{"compound": "Zr4NiSi4", "space_group": "No. 12", "system": "point defect V_Si[0] (10-fold site), 27-atom simulation cell, with respect to the elemental phases", "method": "LDA", "remark": "doubtful: it includes the strain energy of another functional's geometry", "formation energy E_f [eV]": 3.63}